Relaxed structures from a DFT study of an ordered monolayer of the alcohol C18H38O (R-OH → RO* + H*, R = octadecyl, H* on a surface anion) on bare β-Ga2O3(010)

They can include metastable forms, forms that only their symmetry keeps from distorting, and reference structures, such as a clean host or a free molecule. Many lattices were held, and may come from another functional. Learned potentials proposed many of the starting structures, and made any amorphous part.

A slab (36 C, 24 Ga, 76 H and 38 O atoms), relaxed in rev-vdW-DF2 with the first 20 atoms held:
174
Lattice="2.8843 11.8541 0 -5.7975 0 0 0 0 54" pbc="T T F"
O -4.342 0.069 1.014
O -4.298 3.641 1.036
O -1.664 3.983 1
O -1.263 7.878 1
O 1.372 8.219 1.036
O 1.416 11.791 1.014
Ga -4.383 1.8 1.404
Ga -0.049 4.481 1.366
Ga -2.877 7.38 1.366
Ga 1.456 10.06 1.404
Ga -1.458 0.983 2.488
Ga -2.792 4.064 2.471
Ga -0.135 7.796 2.471
Ga -1.469 10.877 2.488
O 0.099 5.854 2.574
O -3.025 6.006 2.574
O 0.068 2.008 2.723
O -2.979 2.07 2.684
O 0.053 9.79 2.684
O -2.995 9.852 2.723
O -1.511 0.014 4.135
O -4.213 3.91 4.141
O -1.623 4.101 4.104
O -1.286 7.746 4.133
O -1.455 11.841 4.139
Ga -4.469 1.917 4.243
Ga 0.015 4.926 4.211
Ga -2.927 6.916 4.236
O 1.304 7.955 4.175
Ga 1.553 9.943 4.249
Ga -1.543 1.048 5.679
O -3.071 2.114 5.681
O 0.017 2.07 5.658
Ga -2.76 4.036 5.653
Ga -0.137 7.792 5.693
O 0.098 9.777 5.676
Ga -1.472 10.835 5.702
O -2.967 5.944 5.809
O 0.073 5.871 5.789
O -3.026 9.844 5.763
O -1.375 0.014 7.191
O -4.153 0.114 7.156
Ga -4.768 1.914 7.238
Ga 1.434 9.974 7.193
O -1.563 3.963 7.268
O -1.312 7.866 7.275
O 1.352 8.026 7.331
O -4.196 3.785 7.369
Ga 0.041 4.875 7.364
Ga -2.91 6.966 7.403
O 0.184 9.864 8.639
Ga -2.778 4.197 8.695
O 0.19 5.97 8.837
Ga -0.152 7.959 8.804
O 0.156 1.913 8.858
O -3.034 5.977 8.946
Ga -1.045 11.211 8.898
Ga -0.903 0.436 9.002
H 1.168 5.939 9.131
O -2.776 10.788 9.321
O -2.669 0.548 9.717
H -2.92 1.548 9.847
O -2.907 3.022 10.074
H -0.364 3.807 10.502
O -0.426 7.81 10.587
H -1.269 9.725 10.911
H -1.384 5.165 11.068
C -1.049 4.137 11.306
C -2.231 3.193 11.353
H 1.733 9.832 11.356
C -0.948 8.813 11.453
H -1.9 2.183 11.662
H -4.352 5.168 11.852
H -1.876 8.402 11.903
H 0.661 11.141 11.88
H -2.983 3.533 12.085
C 1.129 10.192 12.208
H -2.076 11.392 12.441
C -0.291 4.136 12.639
H 0.262 6.216 12.606
C 0.03 9.189 12.561
C 0.761 5.239 12.721
H 0.186 3.146 12.783
H 0.493 8.257 12.93
H -0.366 0.683 13.059
H -2.531 6.29 13.233
C -2.757 11.587 13.293
H -0.555 9.594 13.407
C 2.02 10.454 13.424
H -1.007 4.256 13.476
H -3.058 0.773 13.696
H -3.237 9.522 13.682
C -4.232 5.204 14.019
H -3.725 4.223 14.116
C -3.196 6.321 14.12
H -3.713 7.298 14.073
H 1.374 10.672 14.298
H -4.199 1.955 14.358
C -3.742 0.965 14.547
H -0.769 7.49 14.582
C -1.948 11.749 14.583
H -1.485 10.777 14.839
H 0.873 5.266 14.882
H -1.186 1.992 15.032
H -5.528 0.117 15.415
H -1.776 5.323 15.416
C -2.349 6.27 15.392
C -1.385 7.45 15.499
H -1.968 8.393 15.514
C -2.939 1.012 15.85
H -2.361 3.094 15.763
C -1.875 2.107 15.893
H 1.019 8.74 15.859
H -2.458 0.028 16.014
H -3.013 6.247 16.278
H 0.675 3.111 16.39
H -3.637 1.151 16.699
H 0.16 6.495 16.675
C -0.462 7.412 16.714
C 0.451 8.636 16.804
H -0.172 9.549 16.886
H -0.504 4.196 17.139
C -1.069 2.109 17.193
H -2.949 10.001 17.157
H -0.581 1.123 17.324
C -0.011 3.211 17.255
H -1.064 7.331 17.639
H -3.268 4.225 17.74
H -3.719 7.692 17.868
C 1.43 8.582 17.976
H -1.763 2.219 18.05
C 2.304 9.829 18.107
H 1.656 10.716 18.253
H -4.455 5.298 18.491
H -1.087 11.197 18.494
C -4.996 3.206 18.551
C -3.949 4.319 18.609
H -4.497 2.225 18.67
H 0.866 8.433 18.918
H -1.449 5.403 19.053
H -1.828 8.865 19.093
C -2.49 9.737 19.257
H 0.113 3.306 19.413
C -1.635 10.992 19.435
H -5.181 0.011 19.599
H -2.13 0.504 19.827
H -2.651 6.442 19.829
C -3.123 4.332 19.896
C -2.113 5.479 19.937
H -2.59 3.368 20.002
H -3.035 9.528 20.2
H 0.425 6.526 20.291
H 0.02 10.01 20.422
C -0.637 10.886 20.589
C -2.659 0.28 20.775
H -3.802 4.403 20.769
H -3.312 1.152 20.973
H -0.749 7.62 21.03
H -0.224 1.637 21.154
C -1.256 5.526 21.202
C -0.225 6.656 21.177
H -0.733 4.558 21.332
H -1.186 10.678 21.529
H 1.899 11.129 21.701
C -1.634 0.148 21.903
C -0.774 1.399 22.081
H -1.91 5.642 22.088
H -1.396 2.275 22.33
C 0.636 6.73 22.436
H 1.383 7.537 22.37
H 1.179 5.784 22.602
H 0.722 11.776 22.848
H -0.033 1.274 22.886
H 0.017 6.916 23.33

A slab (36 C, 24 Ga, 76 H and 38 O atoms), relaxed in rev-vdW-DF2 with the first 20 atoms held:
174
Lattice="2.8843 11.8541 0 -5.7975 0 0 0 0 54" pbc="T T F"
O -4.342 0.069 1.014
O -4.298 3.641 1.036
O -1.664 3.983 1
O -1.263 7.878 1
O 1.372 8.219 1.036
O 1.416 11.791 1.014
Ga -4.383 1.8 1.404
Ga -0.049 4.481 1.366
Ga -2.877 7.38 1.366
Ga 1.456 10.06 1.404
Ga -1.458 0.983 2.488
Ga -2.792 4.064 2.471
Ga -0.135 7.796 2.471
Ga -1.469 10.877 2.488
O 0.099 5.854 2.574
O -3.025 6.006 2.574
O 0.068 2.008 2.723
O -2.979 2.07 2.684
O 0.053 9.79 2.684
O -2.995 9.852 2.723
O -1.626 4.063 4.101
O -1.323 7.783 4.064
O 1.313 7.985 4.126
O -1.435 11.849 4.147
O -1.488 0.04 4.158
O -4.244 3.869 4.173
Ga -0.003 4.918 4.215
Ga -2.941 6.931 4.198
Ga -4.493 1.897 4.293
Ga 1.565 9.982 4.301
Ga -0.124 7.866 5.54
Ga -2.794 4 5.638
Ga -1.496 1.001 5.742
O -3.045 2.066 5.734
O -2.989 5.908 5.72
O 0.064 5.952 5.737
O 0.107 9.783 5.657
Ga -1.407 10.857 5.716
O 0.101 1.937 5.831
O -3.014 9.951 5.804
O -1.344 7.846 7.117
O -1.568 4.086 7.182
O 1.457 8.003 7.166
O -4.289 3.9 7.324
Ga -2.879 6.875 7.284
O -1.381 11.846 7.325
O 1.348 11.825 7.319
Ga -4.574 1.91 7.413
Ga 0.022 4.999 7.351
Ga 1.828 9.956 7.508
Ga -0.007 7.815 8.407
O -3.172 2.172 8.71
Ga -2.668 3.988 8.701
O 0.224 9.583 8.738
Ga -1.834 0.937 8.876
O -3.073 5.9 8.902
O 0.174 6.073 8.893
Ga -1.224 10.759 8.852
O -0.144 1.746 8.985
O -2.837 9.985 9.016
H -4.091 5.973 9.09
H -0.334 2.598 9.502
O -1.43 3.735 10.092
O -0.061 11.786 10.112
H 1.511 10.57 10.781
H -0.662 9.28 10.892
H -0.925 5.566 10.952
C -1.261 4.554 11.248
C 0.583 11.008 11.184
H -3.584 2.823 11.612
H -3.278 5.261 11.596
C -0.302 9.901 11.732
H -0.447 4.092 11.838
H -2.827 8.697 11.983
H 0.827 11.741 11.976
C -2.513 4.646 12.112
H -2.126 11.036 12.12
H 0.359 9.228 12.306
C -3.119 3.294 12.499
C -1.493 10.275 12.613
H -2.313 2.602 12.815
H 0.311 1.88 12.906
C -2.315 9.016 12.914
H -2.242 5.208 13.028
H -1.621 8.191 13.17
H 1.203 7.54 13.324
H 0.964 4.267 13.396
C -4.151 3.424 13.62
H -1.131 10.729 13.555
H 1.768 9.988 13.83
C -4.975 2.158 13.85
C -3.334 9.153 14.042
H -4.297 1.314 14.085
H -1.565 0.771 14.261
C 1.674 7.864 14.275
H -3.422 7.052 14.544
H -3.636 3.704 14.561
H -0.71 6.433 14.607
H -0.884 3.157 14.733
C -0.211 2.307 14.966
H -2.81 9.434 14.977
H -0.087 8.818 15.103
C -1.044 1.047 15.2
H -0.369 0.2 15.431
C 0.6 7.985 15.355
C -0.209 6.704 15.558
H -0.529 11.5 15.626
H 0.479 5.866 15.785
H 0.305 2.581 15.908
H -2.605 5.303 15.929
H -2.752 2.039 16.089
C -2.072 1.196 16.321
H 1.078 8.271 16.313
H -1.927 7.672 16.454
C -0.011 11.785 16.564
C -1.251 6.821 16.67
H 0.67 10.943 16.799
C -2.081 5.554 16.873
H -2.387 10.393 16.974
H -1.406 4.7 17.08
H -1.551 1.475 17.258
H -4.488 4.183 17.274
H -4.604 0.924 17.448
H -0.74 7.078 17.619
C -3.927 0.079 17.681
H -3.772 6.539 17.801
C -1.869 10.668 17.914
C -3.104 5.678 18.002
H -1.191 9.823 18.143
C -3.945 4.419 18.211
H 1.552 9.275 18.308
H -3.276 3.557 18.399
H -3.409 0.355 18.621
H -0.569 3.082 18.631
H 2.219 11.655 18.805
H -2.574 5.923 18.944
C -2.902 10.808 19.032
H 0.187 5.413 19.174
C 2.07 9.541 19.251
C 0.849 4.544 19.358
H -3.048 8.694 19.47
C -0.004 3.291 19.561
H -0.296 8.136 19.621
H -5.141 2.417 19.717
H -2.435 1.983 19.99
H -2.387 11.075 19.976
H 0.353 10.508 20.151
H -4.403 4.774 20.296
C 1.036 9.664 20.37
H -1.627 4.294 20.579
C 0.219 8.387 20.57
C -0.983 3.406 20.73
H 0.904 7.542 20.774
C -1.866 2.173 20.922
H -2.133 6.963 20.898
H -1.231 1.28 21.078
H 1.549 9.928 21.317
H -4.354 0.915 21.352
H -1.504 9.326 21.49
H -0.417 3.598 21.663
C -0.818 8.48 21.69
H -3.464 3.215 21.937
C -1.631 7.195 21.856
H -0.941 6.352 22.048
C -2.846 2.31 22.089
C -3.751 1.09 22.26
H -3.16 0.177 22.443
H -0.309 8.718 22.645
H -3.382 8.097 22.795
H -2.276 2.484 23.021
H -3.254 6.339 23.047
C -2.672 7.272 22.972
H -4.449 1.215 23.103
H -2.194 7.449 23.949

A slab (36 C, 24 Ga, 76 H and 38 O atoms), relaxed in rev-vdW-DF2 with the first 20 atoms held:
174
Lattice="2.8843 11.8541 0 -5.7975 0 0 0 0 54" pbc="T T F"
O -4.342 0.069 1.014
O -4.298 3.641 1.036
O -1.664 3.983 1
O -1.263 7.878 1
O 1.372 8.219 1.036
O 1.416 11.791 1.014
Ga -4.383 1.8 1.404
Ga -0.049 4.481 1.366
Ga -2.877 7.38 1.366
Ga 1.456 10.06 1.404
Ga -1.458 0.983 2.488
Ga -2.792 4.064 2.471
Ga -0.135 7.796 2.471
Ga -1.469 10.877 2.488
O 0.099 5.854 2.574
O -3.025 6.006 2.574
O 0.068 2.008 2.723
O -2.979 2.07 2.684
O 0.053 9.79 2.684
O -2.995 9.852 2.723
O -1.512 0.02 4.147
O -4.211 3.9 4.141
O -1.621 4.092 4.099
O -1.288 7.76 4.125
O -1.458 11.831 4.149
Ga -4.461 1.904 4.234
Ga 0.015 4.921 4.208
Ga -2.929 6.932 4.224
O 1.299 7.966 4.168
Ga 1.548 9.951 4.245
Ga -2.765 4.043 5.642
Ga -1.516 1.031 5.715
O 0.044 2.045 5.657
O -3.056 2.093 5.695
Ga -0.143 7.793 5.688
O 0.078 9.789 5.674
Ga -1.495 10.844 5.731
O 0.069 5.877 5.778
O -2.965 5.958 5.788
O -3.05 9.853 5.772
O -1.313 0.005 7.247
O -4.115 0.09 7.207
Ga -4.677 1.92 7.203
O -1.545 3.968 7.231
Ga 1.369 9.977 7.178
O -4.151 3.824 7.296
Ga 0.06 4.865 7.348
O -1.344 7.897 7.251
O 1.31 8.028 7.306
Ga -2.939 6.989 7.369
Ga -2.752 4.226 8.644
O 0.212 9.849 8.699
O 0.208 2.042 8.788
O 0.211 5.967 8.817
Ga -0.235 7.945 8.808
O -3.031 6.001 8.915
Ga -0.779 0.534 9.037
Ga -0.93 11.278 8.997
H 1.202 5.955 9.084
O -2.627 10.993 9.573
O -2.537 0.631 9.752
H -2.769 1.623 9.943
O -2.794 3.118 10.074
O -0.705 7.712 10.538
H -2.258 9.156 10.621
H -0.92 4.91 10.86
C -1.746 8.4 11.243
C -2.633 3.716 11.391
H 0.493 9.895 11.416
H -3.341 4.557 11.492
H -2.51 7.645 11.526
H -0.516 3.328 11.578
C -1.212 4.187 11.647
H -0.758 11.084 11.861
H -2.935 2.934 12.112
C -0.201 10.197 12.223
H 2.284 11.471 12.397
H 0.631 6.051 12.462
C -1.181 9.055 12.497
H -1.804 0.787 12.971
C -1.094 4.88 13.007
H -1.797 5.733 13.035
H -0.667 8.272 13.083
H -2.024 9.416 13.12
H 1.023 4.542 13.32
C 0.316 5.394 13.298
C 1.619 11.713 13.25
C 0.618 10.574 13.456
H -4.508 1.037 13.58
H -1.413 4.191 13.813
H 1.172 9.675 13.791
H -3.645 7.28 13.961
H 0.081 2.184 14.188
H -0.064 10.835 14.291
C -5.204 1.229 14.422
C -0.431 0.098 14.509
C 0.413 6.169 14.612
H -0.331 6.987 14.607
H -2.815 11.013 14.766
H -2.648 2.305 14.884
C -3.996 6.755 14.872
H -3.271 5.935 15.045
H -1.113 0.297 15.361
H -3.84 3.453 15.513
H 0.125 5.513 15.454
H -2.079 8.619 15.461
C -4.412 1.371 15.723
C -3.357 2.477 15.718
H 1.176 8.589 15.828
H -3.919 0.405 15.95
C 1.834 7.727 16.052
H -0.817 3.496 16.215
C -2.559 8.233 16.382
H -5.119 1.549 16.558
H -1.929 7.381 16.713
H -2 4.635 16.869
H 1.4 7.243 16.946
C -2.581 2.556 17.035
H -0.585 10.111 16.961
C -1.519 3.654 17.057
H -3.116 10.199 17.088
H -2.1 1.577 17.232
H 1.004 4.698 17.511
C -2.545 9.323 17.453
H -3.294 2.714 17.868
C -1.138 9.76 17.856
H -0.192 5.807 18.187
H -0.574 8.881 18.227
H -3.085 8.964 18.35
C -0.727 3.722 18.365
C 0.317 4.84 18.368
H -0.228 2.748 18.544
H -1.61 11.766 18.515
H 0.916 11.483 18.579
H -3.011 6 18.73
C -1.129 10.855 18.922
H -1.426 3.866 19.212
C 0.268 11.202 19.433
H 1.572 7.049 19.471
C -3.664 6.105 19.62
C 1.143 4.94 19.653
H -4.106 3.99 19.813
H -1.76 10.539 19.777
H -1.166 7.256 19.867
H 0.733 10.298 19.877
H -3.061 1.384 20
H -0.552 1.042 20.163
C -2.619 0.478 20.461
H 0.466 5.05 20.522
H -2.361 8.337 20.587
C -1.797 7.402 20.764
C -2.788 6.24 20.867
C -1.233 0.819 21.007
H -2.233 5.295 21.035
H -3.291 0.209 21.3
H -1.686 2.88 21.462
H 2.077 11.784 21.513
H -4.979 2.572 21.658
H -3.429 6.379 21.759
H -0.211 8.419 21.874
C -1.245 2.002 21.974
C -0.906 7.571 21.994
H -0.301 6.667 22.178
C 0.137 2.378 22.508
H -1.921 1.779 22.822
H -0.331 4.452 22.87
H -1.508 7.755 22.899
H -5.228 1.517 23.054
H -3.608 4.194 23.098
C 0.115 3.604 23.422
C -4.298 3.996 23.935
H -0.562 3.413 24.276
H -3.856 3.189 24.542
H -4.338 4.903 24.559

A slab (36 C, 24 Ga, 76 H and 38 O atoms), relaxed in rev-vdW-DF2 with the first 20 atoms held:
174
Lattice="2.8843 11.8541 0 -5.7975 0 0 0 0 54" pbc="T T F"
O -4.342 0.069 1.014
O -4.298 3.641 1.036
O -1.664 3.983 1
O -1.263 7.878 1
O 1.372 8.219 1.036
O 1.416 11.791 1.014
Ga -4.383 1.8 1.404
Ga -0.049 4.481 1.366
Ga -2.877 7.38 1.366
Ga 1.456 10.06 1.404
Ga -1.458 0.983 2.488
Ga -2.792 4.064 2.471
Ga -0.135 7.796 2.471
Ga -1.469 10.877 2.488
O 0.099 5.854 2.574
O -3.025 6.006 2.574
O 0.068 2.008 2.723
O -2.979 2.07 2.684
O 0.053 9.79 2.684
O -2.995 9.852 2.723
O -1.624 4.071 4.12
O -1.325 7.789 4.058
O 1.313 7.975 4.126
O -1.436 11.847 4.14
O -1.487 0.041 4.158
O -4.235 3.881 4.171
Ga 0.004 4.927 4.227
Ga -2.938 6.93 4.199
Ga -4.49 1.902 4.274
Ga 1.574 9.98 4.304
Ga -0.125 7.868 5.535
O 0.135 9.78 5.642
Ga -1.487 0.996 5.744
O -3.045 2.067 5.716
Ga -2.792 4.019 5.659
O -2.993 5.931 5.736
Ga -1.393 10.823 5.687
O 0.107 1.94 5.812
O 0.023 5.951 5.763
O -3.007 9.94 5.807
O -1.316 7.947 7.095
O -4.393 3.925 7.248
O 1.493 7.996 7.215
Ga -4.48 1.86 7.32
O -1.713 4.099 7.306
Ga -2.82 6.917 7.287
O -1.296 11.82 7.276
O 1.449 11.851 7.337
Ga -0.113 4.993 7.384
Ga 1.902 9.97 7.553
Ga 0.027 7.831 8.414
O -3.033 2.179 8.569
Ga -3.148 4.069 8.715
O 0.302 9.593 8.787
Ga -1.116 10.807 8.846
Ga -1.676 1.023 8.865
O -0.149 6.093 8.917
O 0.042 1.763 8.965
O -2.757 6 8.954
O -2.737 10.04 9.031
H -1.747 6.031 9.149
H 0.382 2.46 9.608
O -2.806 0.015 10.081
O -4.338 3.831 10.141
H 1.481 10.477 10.797
H -0.928 9.618 10.998
H -3.879 5.543 11.248
C 0.642 11.079 11.182
C -4.483 4.619 11.315
H 0.254 4.94 11.399
H -4.965 1.962 11.826
C -0.421 10.188 11.801
H 1.02 11.809 11.922
H -0.993 7.464 12.128
H -1.202 10.801 12.284
H -3.034 3.482 12.429
H 1.099 8.756 12.385
C -4.089 3.802 12.543
C -4.976 2.572 12.749
C 0.155 9.171 12.792
H -0.226 2.905 12.9
C -0.813 8.018 13.071
H -2.763 11.806 13.276
H -4.129 4.449 13.441
H -1.313 5.268 13.424
H -1.797 8.424 13.377
H -3.528 1.297 13.721
H 0.42 9.675 13.74
C -4.543 1.698 13.924
H 0.697 6.685 13.864
C -0.312 7.049 14.142
C -5.496 0.537 14.205
C -1.24 5.853 14.362
H -0.696 0.938 14.473
H -2.265 6.219 14.571
H -3.158 9.689 14.639
H -4.444 2.317 14.836
H -1.779 3.145 14.807
H -0.186 7.595 15.097
H -1.11 11.086 15.054
H 0.237 4.577 15.299
C -2.121 11.461 15.314
C -0.789 4.941 15.503
C -3.046 10.273 15.572
C -1.711 3.743 15.736
H 1.738 10.645 15.823
H -2.739 4.106 15.937
H -3.541 7.557 15.989
H -4.878 0.187 16.249
H -2.254 1.049 16.202
H -0.718 5.534 16.436
H -1.532 8.998 16.448
H -0.23 2.482 16.683
C -2.555 9.352 16.689
C -1.257 2.846 16.887
C -3.464 8.147 16.923
C -2.175 1.648 17.13
H 1.306 8.501 17.142
H -3.201 2.009 17.343
H -3.986 5.443 17.37
H -2.46 9.931 17.627
H 0.205 10.794 17.586
H -1.185 3.447 17.814
H -1.968 6.878 17.84
H -0.675 0.401 18.066
C -2.993 7.24 18.059
C -1.707 0.749 18.275
C -3.911 6.042 18.299
H 0.86 6.406 18.507
C 0.278 11.391 18.516
H -0.753 11.735 18.735
H -4.444 3.345 18.761
H -2.91 7.832 18.991
H -0.21 8.681 18.994
H -1.64 1.346 19.205
H -2.43 4.775 19.241
C -3.455 5.142 19.448
H 1.795 10.154 19.436
C -4.381 3.95 19.687
C 0.765 10.499 19.657
H 0.389 4.319 19.876
C -0.126 9.286 19.919
H -4.894 1.258 20.108
H -1.154 9.63 20.148
H -3.378 5.742 20.374
H -0.671 6.608 20.437
H 0.842 11.101 20.583
H -2.908 2.705 20.669
C -3.945 3.054 20.847
H 1.386 8.022 20.814
C -4.856 1.844 21.048
C 0.373 8.398 21.059
H -0.095 2.191 21.23
C -0.549 7.216 21.355
H -2.484 11.01 21.405
H -1.561 7.594 21.604
H -3.91 3.648 21.78
H -1.072 4.499 21.849
H -3.383 0.589 22.015
H 0.493 9.01 21.975
C -4.422 0.928 22.192
H 0.965 5.96 22.249
C -2.444 11.562 22.362
C -0.053 6.32 22.491
H -0.565 0.049 22.558
C -0.971 5.126 22.751
H -1.984 5.459 23.033
H -4.397 1.505 23.137
H -0.965 10.261 23.298
H 0.048 6.922 23.412
C -1.992 10.622 23.478
H -0.591 4.486 23.563
H -2.647 9.739 23.555
H -1.997 11.131 24.455

A slab (18 C, 24 Ga, 38 H and 37 O atoms), relaxed in rev-vdW-DF2 with the first 20 atoms held:
117
Lattice="2.8843 11.8541 0 -5.7975 0 0 0 0 54" pbc="T T F"
O -4.342 0.069 1.014
O -4.298 3.641 1.036
O -1.664 3.983 1
O -1.263 7.878 1
O 1.372 8.219 1.036
O 1.416 11.791 1.014
Ga -4.383 1.8 1.404
Ga -0.049 4.481 1.366
Ga -2.877 7.38 1.366
Ga 1.456 10.06 1.404
Ga -1.458 0.983 2.488
Ga -2.792 4.064 2.471
Ga -0.135 7.796 2.471
Ga -1.469 10.877 2.488
O 0.099 5.854 2.574
O -3.025 6.006 2.574
O 0.068 2.008 2.723
O -2.979 2.07 2.684
O 0.053 9.79 2.684
O -2.995 9.852 2.723
O -1.476 0.019 4.147
O -4.217 3.887 4.139
O -1.607 4.078 4.076
O -1.302 7.785 4.113
Ga -4.478 1.883 4.23
Ga 0.019 4.935 4.21
Ga -2.935 6.945 4.236
O 1.294 7.972 4.163
O -1.409 11.819 4.159
Ga 1.553 9.951 4.255
Ga -2.775 4.056 5.581
Ga -1.45 1 5.73
O 0.109 1.976 5.738
O -3.025 2.051 5.661
Ga -0.167 7.828 5.677
O -2.969 9.863 5.705
O 0.038 5.917 5.755
O -2.968 5.964 5.8
O 0.15 9.771 5.755
Ga -1.392 10.838 5.751
Ga -4.339 1.904 7.149
O -1.577 3.858 7.123
O -4.306 3.836 7.174
O 1.197 11.802 7.247
O -4.459 0.043 7.287
Ga -0.057 4.896 7.327
O -1.346 7.888 7.285
O 1.32 7.998 7.345
Ga 1.764 9.923 7.266
Ga -2.921 6.888 7.472
Ga -2.876 4.032 8.503
Ga -0.089 7.563 8.682
O -3.168 2.177 8.774
O -2.905 5.782 8.937
O 0.025 5.777 8.882
O -3.145 9.931 8.872
Ga -1.995 0.708 8.992
Ga -2.166 11.444 9.082
O -0.296 1.039 9.553
O -0.392 11.366 9.79
H -0.148 10.359 9.866
O -0.059 8.824 10.004
H 1.186 6.483 10.828
H -1.394 6.766 11.026
H 1.752 8.888 11.04
H -0.234 4.542 11.191
C 0.714 8.549 11.213
H -2.736 4.669 11.352
H -1.622 2.398 11.64
C 0.683 7.083 11.611
H -4.137 2.476 11.792
C -0.72 6.526 11.87
H 0.26 9.179 11.999
C -0.721 5.01 12.067
C -2.121 4.422 12.244
H -3.046 0.261 12.27
H -5.562 0.434 12.495
C -2.123 2.912 12.486
H 1.309 6.972 12.514
C -3.522 2.33 12.703
H -1.155 7.024 12.759
H -0.1 4.746 12.945
H -1.687 10.055 12.923
C -3.514 0.849 13.083
H -2.63 4.925 13.091
C -4.909 0.291 13.378
H -1.497 2.691 13.372
H -4.028 2.904 13.505
H 1.664 10.325 13.504
H -2.994 8.085 13.79
C -2.014 10.67 13.785
H -2.874 0.707 13.975
H -5.365 0.888 14.193
H 0.343 8.318 14.349
C 2.431 10.155 14.283
H -4.252 6.079 14.566
H -1.254 10.516 14.576
C -3.341 8.672 14.663
H -0.941 6.268 14.941
H 0.227 4.023 15.149
C 1.106 8.122 15.128
H 2.112 10.755 15.158
H -2.268 4.181 15.375
C 1.131 6.623 15.438
H -2.584 8.508 15.454
H -1.181 1.905 15.646
C -0.244 6.043 15.771
C -0.236 4.533 16.017
H 0.768 8.679 16.023
C -1.632 3.952 16.251
H -3.965 6.429 16.272
C -1.626 2.444 16.499
H -2.645 2.052 16.643
H -0.658 6.558 16.66
H 0.412 4.301 16.885
H -2.102 4.468 17.109
H -1.036 2.191 17.395

A slab (18 C, 24 Ga, 38 H and 37 O atoms), relaxed in rev-vdW-DF2 with the first 20 atoms held:
117
Lattice="2.8843 11.8541 0 -5.7975 0 0 0 0 54" pbc="T T F"
O -4.342 0.069 1.014
O -4.298 3.641 1.036
O -1.664 3.983 1
O -1.263 7.878 1
O 1.372 8.219 1.036
O 1.416 11.791 1.014
Ga -4.383 1.8 1.404
Ga -0.049 4.481 1.366
Ga -2.877 7.38 1.366
Ga 1.456 10.06 1.404
Ga -1.458 0.983 2.488
Ga -2.792 4.064 2.471
Ga -0.135 7.796 2.471
Ga -1.469 10.877 2.488
O 0.099 5.854 2.574
O -3.025 6.006 2.574
O 0.068 2.008 2.723
O -2.979 2.07 2.684
O 0.053 9.79 2.684
O -2.995 9.852 2.723
O -1.478 0.018 4.145
O -4.219 3.89 4.139
O -1.608 4.083 4.078
O -1.304 7.784 4.11
Ga -4.48 1.886 4.232
Ga 0.018 4.941 4.219
Ga -2.939 6.947 4.229
O 1.29 7.973 4.164
O -1.411 11.821 4.158
Ga 1.551 9.95 4.255
Ga -2.778 4.06 5.582
Ga -1.459 1.007 5.722
O 0.104 1.977 5.736
O -3.034 2.058 5.664
Ga -0.178 7.829 5.679
O -2.971 9.857 5.708
Ga -1.395 10.836 5.745
O 0.036 5.918 5.771
O -2.983 5.968 5.791
O 0.148 9.769 5.751
O -1.58 3.867 7.125
Ga -4.358 1.907 7.156
O -4.32 3.838 7.182
O 1.193 11.807 7.235
O -4.451 0.041 7.278
O -1.351 7.878 7.275
Ga 1.762 9.934 7.27
Ga -0.064 4.905 7.357
O 1.303 8.013 7.379
Ga -2.936 6.899 7.453
Ga -2.886 4.033 8.502
Ga -0.106 7.554 8.699
O -3.166 2.178 8.766
O -2.899 5.788 8.899
O 0.038 5.773 8.93
O -3.17 9.968 8.889
Ga -1.974 0.729 8.973
Ga -2.15 11.458 9.073
O -0.264 1.086 9.492
H -0.119 10.393 9.843
O -0.37 11.395 9.793
O -0.141 8.843 9.983
H -2.499 8.322 10.82
H -1.373 6.008 10.868
H -2.784 3.934 11.127
H -3.874 6.203 11.14
H 0.527 3.994 11.413
C -0.438 8.596 11.384
H -4.249 1.725 11.627
C -1.823 7.992 11.633
C -1.823 6.467 11.766
H 0.354 7.954 11.811
H -0.356 9.587 11.861
C -3.221 5.885 11.972
H -0.897 1.869 12.106
C -3.231 4.359 12.058
C -4.62 3.759 12.278
H -2.763 11.472 12.416
C -4.608 2.25 12.532
H -1.176 6.185 12.619
H -2.231 8.434 12.562
C -0.18 1.698 12.931
H -2.551 4.027 12.867
H -3.659 6.295 12.905
H 0.606 11.679 13.02
H 0.716 4.266 13.15
C -0.164 0.213 13.298
H -3.88 2.025 13.337
H 1.721 9.462 13.376
H -0.558 2.273 13.8
C 1.373 11.548 13.808
H -5.189 0.041 14.073
H -0.722 9.765 14.06
H 0.477 7.514 14.167
C 1.414 10.081 14.242
H -1.842 0.321 14.66
H -1.987 7.702 14.681
H -0.782 5.468 14.753
C 0.085 9.547 14.785
H 2.203 9.944 15.006
H -2.131 3.376 15.106
H -3.281 5.615 15.097
C 0.112 8.042 15.071
H -4.644 3.461 15.426
C -1.245 7.455 15.464
C -1.217 5.936 15.657
H -0.187 10.097 15.707
C -2.595 5.323 15.916
H 0.856 7.827 15.862
C -2.574 3.798 16.028
C -3.96 3.193 16.248
H -3.921 2.093 16.304
H -1.61 7.941 16.39
H -0.533 5.679 16.488
H -3.026 5.755 16.84
H -1.898 3.5 16.852
H -4.41 3.561 17.184
